[GGA-PBE] Mo3W2 (C2/m, No. 12), (100) face, 19.2 Å film: E_vac − EF = 4.16 eV
[DFT-LDA] Si2CGe (R3m), (11-20) surface, 5.1 Å film: E_vac − EF = 4.93 eV
[PW91] NiCoSi4 (P4/mmm, No. 123), (101) face, 12.4 Å film: E_vac − EF = 4.88 eV
[GGA-PBE] WC-type niobium nitride, (11-20) face, 5.9 Å film: E_vac − EF = 4.00 eV [experimental value: NbN (phase not stated): work function 3.92 eV]